First-principles data

r2SCAN+rVV10 gives InCa$_2$Cl$_5$ in Cmcm a m*$_h$,a of 0.75 mₑ and a m*$_h$,∥c of 22 mₑ. r2SCAN predicts that Bi$_3$Ga$_3$Zr$_{10}$ in P-62m has a minimum Zr–Zr interatomic distance of 2.75 angstrom, a shortest Zr–Ga distance of 2.84 angstrom and a shortest Zr–Bi distance of 2.92 angstrom. r2SCAN predicts that Fe$_4$MnTi$_5$ in P4/mmm has a perceptual lightness L* of 81, an a* (CIELAB colour) of 1, a colour coordinate b* of 0.00 and a C* (CIELAB color) of 1. r2SCAN gives In$_4$Pd$_3$Ir in P4/mmm a volume of 17.2 Å3/atom. r2SCAN predicts that RuNiCa$_2$O$_6$ in C2/m has an average on-site plus induced spin moment μ$_s$ per Ni of 1.77 μB and an average on-site plus induced spin moment μ$_s$ per Ru of 2.21 μB. r2SCAN predicts that Ba4TiIr3O12 in R-3m (remark: metallic, and in good metals electrons carry most of the heat) has a Pugh's ratio B/G of 2.61, a longitudinal acoustic velocity of 5.05 km s⁻¹, a S-wave velocity V$_S$ of 2.54 km s⁻¹, an average elastic wave velocity v$_m$ of 2.85 km s⁻¹, a Debye characteristic temperature of 356 K and a lower limit of lattice thermal conductivity of 0.99 W/(m·K). r2SCAN+rVV10 predicts that (N$_2$H$_5$)$_2$(C$_2$N$_8$) in P-1 has a calculated energy band gap of 4.47 eV. r2SCAN+rVV10 predicts that C$_{15}$H$_{12}$BrClN$_2$O$_3$ in Cc has a calculated minimum vertical gap between the valence and conduction bands of 2.53 eV.